Simulation summary

[rev-vdW-DF2 on r²SCAN+rVV10 geometries] densified a-SiO₂, reaction Si-O + HCl → Si-Cl + H-O of one molecule with one Si-O bond, mean over 3 typical bonds (remark: barely checked against measurements; the glass is a bond-switching model; probably about 0.2 eV too low, to judge by coupled cluster on molecules; at some sites the attacked bond doesn't fully break): energy of the transition state with respect to the separated reactants (free molecule and glass) = 2.34 eV, E_act with respect to the molecule's most favorable state next to the bond = 1.16 eV
[r²SCAN+rVV10] FE o-phase ZrO₂ (Pca2_1) containing substitutional Al (12.5% of cations, filling adjacent bc cation planes in turn) and compensating O vacancies (3.12% of O sites), stress-free, Zr28Al4O62 cell, uniform polarization reversal through the tetragonal structure (remark: not checked against measurements; the polar phase is strongly distorted; the reversed state isn't stable): kinetic barrier to reach the tetragonal polymorph = 0.7 meV per formula unit